DFT results

| formula | space group | theory | result | lab value |
|---|---|---|---|---|
| tetragonal CuNaF2 | P4/mmm | DFT (PBE) | calculated density 4.168 g/cm³; average nearest-neighbor distance 2.278 Å; lattice constant a 3.300 Å; unit-cell parameter c 4.555 Å; average distance from the Na site to its 2 nearest neighbors 2.278 Å | - |
| rhombohedral ordered PdGe0.25Si0.75 | R3 | DFT (PBE) | calculated density 8.049 g/cm³; average nearest-neighbor distance 2.576 Å; lattice constant a 6.884 Å; unit-cell parameter c 8.784 Å; average distance from the Pd site to its 13 nearest neighbors 2.834 Å | - |
| B1 ZrN | - | DFT (PBE) | calculated density 7.197 g/cm³; average nearest-neighbor distance 2.298 Å; lattice constant a 4.596 Å; average distance from the Zr site to its 6 nearest neighbors 2.298 Å | density = 7.4 g/cm³, a = 4.577 Å (fcc) |
| PbSe | P63/mmc | DFT (PBEsol) | calculated density 6.806 g/cm³; average nearest-neighbor distance 2.957 Å; lattice constant a 5.121 Å; unit-cell parameter c 6.147 Å; average distance from the Pb site to its 4 nearest neighbors 2.986 Å | PbSe (clausthalite, cubic, Fm-3m): density = 8.1 g/cm³ (single crystal) |